Simulation summary

With G0W0@ωB97X-D3(BJ)//ωB97X-D3(BJ), we obtain for gaseous i-C3F7CN (name: heptafluoroisobutyronitrile) (remark: not checked against measurements) a binding energy of occupied level 17 (counted from the highest, with levels of like energy grouped) of 27.8 eV, a binding energy of occupied level 18 (counted from the highest, with levels of like energy grouped) of 29.7 eV and a binding energy of occupied level 19 (counted from the highest, with levels of like energy grouped) of 39.5 eV.

Calculations on gaseous HNsBu2 (name: di-sec-butylamine) with G0W0@ωB97X-D3(BJ)//ωB97X-D3(BJ) (remark: not checked against measurements) yield a binding energy of occupied level 17 (counted from the highest, with levels of like energy grouped) of 20.8 eV, a binding energy of occupied level 18 (counted from the highest, with levels of like energy grouped) of 23.2 eV, a binding energy of occupied level 19 (counted from the highest, with levels of like energy grouped) of 24.1 eV, a binding energy of occupied level 20 (counted from the highest, with levels of like energy grouped) of 25.3 eV and a binding energy of occupied level 21 (counted from the highest, with levels of like energy grouped) of 28.0 eV.